Simulation summary

DFT (PBEsol) predicts that an ordered alloy with P on 1 of 8 N sites in AlN (space group P63mc) (wurtzite structure, neutral Al8N7P cell of symmetry P3m1, in tension along [0001], other stresses relaxed) has a σ_true at 12.5% tensile strain of 29.3 GPa and a σ_true at 12.8% tensile strain of 29.3 GPa.
DFT (PBEsol) predicts that SiC (space group P63mc) (4H polytype, in uniaxial strain normal to (11-20), lateral lattice held) has a σ_true at 1.2% tensile strain of 5.76 GPa, a σ_true at 3% tensile strain of 13.7 GPa, a σ_true at 6% tensile strain of 25.2 GPa, a σ_true at 9% tensile strain of 34.6 GPa, a σ_true at 12% tensile strain of 42.1 GPa and a σ_true at 15% tensile strain of 47.9 GPa.
RPBE predicts that a periodically ordered alloy containing 1 C_Si per 8 Si lattice sites in silicon (space group Fd-3m, no. 227) (electrically neutral P-43m cell of Si7C, tensile test along [111], fully relaxed apart from the imposed strain) has a σ_true at 11.9% tensile strain of 16.2 GPa, a σ_true at 12.5% tensile strain of 16.1 GPa, a σ_true at 13.1% tensile strain of 15.5 GPa, a σ_true at 13.8% tensile strain of 15.0 GPa and a σ_true at 15% tensile strain of 12.8 GPa.